DFT results

1. BiKO2 (space group No. 15): HSE06 hybrid DFT calculated smallest direct gap 2.62 eV
2. HgHF13As2 (space group No. 14): HSE06 hybrid DFT calculated smallest direct gap 5.69 eV
3. Tl3SbO3 (space group P21/c): HSE06 hybrid DFT calculated smallest direct gap 1.32 eV
4. PbFCl-type CaBrF (space group P4/nmm): HSE06 hybrid DFT calculated smallest direct gap 6.61 eV
5. ZnPb4F10 (space group No. 42): r2SCAN meta-GGA calculated smallest direct gap 4.92 eV
6. PbCdB2O6 (space group No. 148): HSE06 hybrid DFT calculated smallest direct gap 3.44 eV
7. β-strontium bromide: HSE06 hybrid DFT calculated smallest direct gap 5.62 eV
8. Pb2CaI6 (space group No. 119): rev-vdW-DF2 calculated smallest direct gap 1.56 eV
9. BeBaS2 (space group No. 15): HSE06 hybrid DFT calculated smallest direct gap 3.83 eV
10. CsPbI3 (space group P4/mmm): HSE06 hybrid DFT calculated smallest direct gap 1.77 eV
11. Li2HfF6 (lithium hexafluorohafnate) (space group No. 162): r2SCAN meta-GGA calculated smallest direct gap 8.37 eV
12. LiAlS2 (lithium aluminum disulfide) (space group No. 156): HSE06 hybrid DFT calculated smallest direct gap 2.58 eV